Computed values

r2SCAN with a full core hole gives an O atom (neighbours In at 2.09 Å (which has 6 O), In at 2.09 Å (6 O), In at 2.16 Å (6 O)) in low-density amorphous structure of InGaZnO₄ at 5.53 grams per cubic centimetre (melt-quench model no. 3, without defects, 1 eV smearing, energy calibration from the experimental ZnO peak position) (remark: such values missed their lab check; a learned potential made the glass) a rising-edge energy at 0.25 Mb in the O K-edge absorption spectrum of 531.35 eV, an O K-edge XAS centroid (528–548 eV) of 538.22 eV, an O K-edge NEXAFS peak position (1st of 3) of 533.2 eV, an energy of the 2nd of 3 peaks in the O K-edge XANES of 538.6 eV and a hν at O K-edge XAS peak 3 of 3 of 546.8 eV.
ωB97M-V//r2SCAN+rVV10 gives EtSH adsorbed on α-cristobalite SiO2(101) with 4.9 single silanols per nm² (associative (non-dissociative) adsorption at 0.61 nm⁻²) (remark: the same calculation in r2SCAN+rVV10 missed its lab check) a binding energy to the surface (negative if bound) of -0.60 eV.